Computed values

| compound | space group | system | theory | remark | result |
|---|---|---|---|---|---|
| CoSi | Pnma | -1.2% biaxial strain in the (001) plane | LDA (VWN) | - | density of states within about 0.2 eV of the Fermi energy 0.521 states/eV per atom |
| Ir<sub>2</sub>CuAl<sub>4</sub> | R-3m | - | vdW-DF-C09 | - | density of states within about 0.2 eV of the Fermi energy 0.260 states/eV per atom |
| YPdP | P6<sub>3</sub>/mmc | +3% equibiaxial strain in (0001), other strain components zero | HISS | doubtful: the k-mesh, or the interpolation on it, may be too coarse | density of states within about 0.2 eV of the Fermi energy 0.225 states/eV per atom |
| HfTiLi2 | P4mm | - | GGA-PBEsol | - | density of states within about 0.2 eV of the Fermi energy 0.761 states/eV per atom; average v<sub>F</sub> 2.776 10⁵ m/s; isotropically averaged Drude plasma energy 3.394 eV; intraband plasma energy for polarisation parallel to the basal plane 3.384 eV; Drude plasma energy ħω_p along the c axis 3.414 eV; direction-averaged ρλ 16.84 10⁻¹⁶ Ω m² |
| Co<sub>2</sub>Fe | C2/c | - | BLYP | - | density of states within about 0.2 eV of the Fermi energy 1.124 states/eV per atom; spin polarization near E<sub>F</sub> -47.19 %; maximum site-projected spin moment 2.464 Bohr magnetons |
| Ti<sub>4</sub>MoPd<sub>3</sub> | P4/mmm | - | GGA-PBEsol | - | density of states within about 0.2 eV of the Fermi energy 1.177 states/eV per atom; Voigt–Reuss–Hill shear modulus 31.72 GPa; Young's modulus E in the Hill approximation 89.73 GPa; single-crystal elastic constant C11 212.9 GPa; single-crystal elastic constant C12 169.2 GPa; single-crystal elastic constant C13 144.3 GPa |
| SrMg<sub>2</sub>PtIn | I4mm | - | r2SCAN+SOC | - | density of states within about 0.2 eV of the Fermi energy 0.501 states/eV per atom |
| Tl<sub>3</sub>H<sub>2</sub>F | Immm | under 1.5 GPa pressure | HSE | - | density of states within about 0.2 eV of the Fermi energy 0.256 states/eV per atom |